At the r²SCAN level, LiAgB$_{2}$Te$_{4}$ (I-4, No. 82) shows a formation energy from the elements of -0.1 eV atom⁻¹.
At the LDA level, PbZn$_{4}$SeTe$_{4}$ (I4/mmm, No. 139) (remark: doubtful: it includes the strain energy of another functional's geometry) shows a formation energy from the elements of -0.2 eV atom⁻¹.
According to SCAN+rVV10, ZrSnS$_{3}$Te (P3m1, No. 156) has a formation energy from the elements of -1.0 eV atom⁻¹.
At the r²SCAN level, MgZn$_{2}$Ga$_{3}$ (Cmmm, No. 65) shows a formation energy from the elements of 0.0 eV atom⁻¹.
According to PET-OMat-S (machine-learned potential), ordered CdS$_{0.2}$Te$_{0.8}$ (R3m, No. 160) has a formation energy from the elements of -0.5 eV atom⁻¹.
According to HSE, SnB2ZrS3O3 (P1) has a formation energy from the elements of -1.7 eV atom⁻¹.
At the rev-vdW-DF2 level, ordered Mg$_{0.25}$Cd$_{0.75}$S$_{0.25}$Se$_{0.75}$ (R3m, No. 160) (remark: doubtful: it includes the strain energy of another functional's geometry) shows a formation energy from the elements of -0.8 eV atom⁻¹.
According to GGA-PBEsol, BaPdGa (P-6m2, No. 187) has a formation energy from the elements of -0.6 eV atom⁻¹.
According to LAK, CuIn4 (Pm-3m) (remark: doubtful: it includes the strain energy of another functional's geometry) has a formation energy from the elements of 0.1 eV atom⁻¹.
At the optPBE-vdW level, CaMg2As2O8 (P-3) shows a formation energy from the elements of -2.3 eV atom⁻¹.
According to r²SCAN, In$_{4}$N$_{3}$P (Cm, No. 8) has a formation energy from the elements of 0.0 eV atom⁻¹.
At the PBEsol+D3(BJ) level, stibnite (Sb2S3) (Pnma) (remark: doubtful: it includes the strain energy of another functional's geometry) shows a formation energy from the elements of -0.4 eV atom⁻¹. When Sb2S3 (Pnma) is measured, the formation enthalpy is -36 kcal/mol (298 K).